Simulation summary

Crystal	Space group	experiment	Method	Shear modulus G [GPa]	Elastic modulus [GPa]	Poisson's ratio	D_calc [g/cm3]	Incompressibility K [GPa]	Universal elastic anisotropy (A_U)
MnFe	Imma	-	r²SCAN	70.8	176	0.25	7.17	114	2.8
Zr6RuSn2	P-62m	-	r²SCAN	49.9	131	0.31	7.47	115	0.66
Ce2CrN3	Immm	-	r²SCAN	106	266	0.25	7.59	176	0.29
CaPdZnSi2	I-4m2	-	r²SCAN	54.0	137	0.27	5.14	99.5	0.19
Tb2FeC4	Ibam	-	r²SCAN	68.8	179	0.30	7.70	150	1.1
CaMg3Ni	Cmmm	-	r²SCAN	23.9	60.4	0.27	2.57	42.6	1.0
CoNi7Cu4	P-3m1	-	r²SCAN	85.0	223	0.31	9.28	197	1.3
Nb5Al2C3	R-3m	-	r²SCAN	135	330	0.23	6.63	201	0.10
Ti3Ni7As4	C2/m	-	r²SCAN	73.7	195	0.32	7.84	182	0.08
Cs2S3	Cmc21	density = 3.47 g/cm³	r2SCAN+rVV10	7.3	18.8	0.30	3.60	15.3	0.75
BiSc(BO3)2	R-3	-	r²SCAN	64.0	168	0.31	5.41	144	1.2
Sr2SiO3Cl2	I4/m	-	r²SCAN	25.8	68.1	0.32	3.58	61.7	0.81
Sc3Ga5	Pnma	-	r²SCAN	37.4	98.1	0.31	5.56	86.5	1.0
EuBS3O12	C2/c	-	r²SCAN	30.9	77.0	0.24	3.43	48.5	0.39
CaHfRh2	P4/mmm	-	r²SCAN	48.4	127	0.31	9.50	112	0.23
Ti3Ta2NbC6	C2/m	-	r²SCAN	219	526	0.20	8.70	294	0.04
Ca2Au3Si	Cm	-	r²SCAN	31.8	84.0	0.32	9.11	74.9	0.48
Co3Ir	Cmmm	-	r²SCAN	111	285	0.28	12.7	213	1.1
Ca2RhTiO6	P21/c	-	r²SCAN	87.5	228	0.30	4.85	191	0.13
rock salt LaP	Fm-3m	density = 5.157 g/cm³ (X-ray), bulk modulus = 67 GPa	r2SCAN+rVV10	48.7	121	0.24	5.09	78.3	0.63
PtInSi	P4/nmm	-	r²SCAN	34.1	94.3	0.38	10	134	0.25
Fe4Al13	C2/m	FeAl3.25 (alloy, C2/m): density = 3.844 g/cm³ (X-ray)	r²SCAN	82.3	201	0.22	3.99	118	0.32
TmNiO3	P21/c	-	r2SCAN+U	93.5	243	0.30	8.91	202	0.17
ScPd5Ag2	I4/mmm	-	r²SCAN	51.4	138	0.34	10.4	147	1.1